Simulation summary

DFT-r2SCAN run on (0001) Pu₂TaRh₉ surface (P3̄m1, #164), 20.4 Å film finished: surface formation energy = 1.84 J/m^2
DFT-r2SCAN run on Sc₈TeSe₃ (Amm2, #38) finished: mean atomic volume = 20.3 Å³/atom
DFT-PBEsol run on CsUCuS₃ (Cmcm, #63), As dopant on a S site (As_S) (6-fold site), 1 in 18 finished: energy of substitution = 1.75 eV
DFT-PBEsol run on ZrAuZn₄ (P6/mmm, #191), neutral Zr vacancy (V_Zr), 36-atom cell finished: density of states within about 0.4 eV of the Fermi energy = 0.387 states/eV per atom